SrLaO2(O2) (Cm), (100) surface, ending in O over Sr, from the bulk band edges
functional: r2SCAN
ionization potential: 3.67 eV

tetragonal lanthanum oxide chloride, (001) facet, top layer Cl, then La, from the bulk band edges
functional: HSE06
ionization potential: 8.08 eV

GaAl3O6 (#2), (100) facet, top layer 2 O, then 2 Al, from the bulk band edges
functional: r2SCAN
ionization potential: 8.36 eV

chalcostibite copper antimony disulphide, (001) facet, top layer CuS, then S, from the bulk band edges
functional: HSE06
ionization potential: 5.74 eV
observed: CuSbS2 (Pnma): ionisation energy 4.98 eV (thermally treated, after in vacuo surface cleaning, residual Na and oxide, XPS)

Mg2SnSiAs4 (#82), (001) facet, top layer half a layer of MgSn, then 2 As, from the bulk band edges
functional: HSE06
ionization potential: 5.65 eV

Nd2Mn3Sb4S12 (P-1), (01-1) surface, ending in S over Sb, from the bulk band edges
functional: r2SCAN
remark: 4f levels left out
ionization potential: 5.16 eV

Sr2MnGe2O7 (P-421m), (110) surface, ending in Sr over 2 O, from the bulk band edges
functional: HSE06
ionization potential: 5.15 eV

Cu2ZnSiTeSe3 (Cm), (110) surface, ending in half a plane of Zn over Se, from the bulk band edges
functional: HSE06
ionization potential: 5.64 eV

olivine manganese(II) orthogermanate, (110) facet, top layer 2 O, then GeO, from the bulk band edges
functional: r²SCAN+U
ionization potential: 5.75 eV

DyAgSe2 (#109), (100) facet, top layer DyAgSe2, then DyAgSe2, from the bulk band edges
functional: HSE06
remark: 4f levels left out
ionization potential: 4.47 eV

wurtzite aluminium antimonide, (10-10) facet, top layer AlSb, then AlSb, from the bulk band edges
functional: r²SCAN+rVV10
ionization potential: 4.98 eV
observed: AlSb (phase not stated): ionisation energy 5.22 eV (photothreshold)

HfTiO4 (Cmmm), (110) surface, ending in O over Hf, from the bulk band edges
functional: r2SCAN
ionization potential: 7.97 eV

MnTiO4 (#14), (10-1) facet, top layer 2 O, then MnTi, from the bulk band edges
functional: r²SCAN+U
ionization potential: 7.75 eV

BaBi2O6 (#70), (111) facet, top layer O, then Ba, from the bulk band edges
functional: r2SCAN
ionization potential: 6.90 eV

silicon dioxide (#217), (111) facet, top layer half a layer of O, then Si2O, from the bulk band edges
functional: r2SCAN
ionization potential: 9.57 eV
observed: SiO2 (amorphous): ionisation energy 9.4 eV

BaAu2SiSe4 (#23), (001) facet, top layer Au, then 2 Se, from the bulk band edges
functional: HSE06
ionization potential: 5.07 eV

CaZn2N2 (#164), (10-11) facet, top layer Zn, then N, from the bulk band edges
functional: HSE06
ionization potential: 3.76 eV

Sr5Ta4O15 (#165), (10-10) facet, top layer O, then Sr2TaO2, from the bulk band edges
functional: HSE06
ionization potential: 6.73 eV

wurtzite zinc(II) sulfide (#186), (10-10) facet, top layer ZnS, then ZnS, from the bulk band edges
functional: HSE06
ionization potential: 6.79 eV
observed: ZnS (phase not stated): ionisation energy 7.5 eV (photothreshold)

BiNiO(AsO4) (#2), (12-1) facet, top layer O (out of 3 O), then Ni, BiO, As, O, 2 O (out of 3 O) and 3 O, from the bulk band edges
functional: r²SCAN+U
ionization potential: 6.17 eV

RbSb2(PO4)(SO4)2 (#2), (010) facet, top layer half a layer of O, then half a layer of O and OS, from the bulk band edges
functional: HSE06
ionization potential: 8.39 eV

Bi12TiO20 (#197), (100) facet, top layer 2 O, then Bi2O2, from the bulk band edges
functional: HSE06
ionization potential: 6.37 eV

dolomite calcium magnesium dicarbonate, (0001) facet, top layer half a layer of Mg, then CO3, from the bulk band edges
functional: HSE06
ionization potential: 7.84 eV

ScSbTe3 (#62), (101) facet, top layer Sb, then half a layer of Te and Te, from the bulk band edges
functional: HSE06
ionization potential: 4.50 eV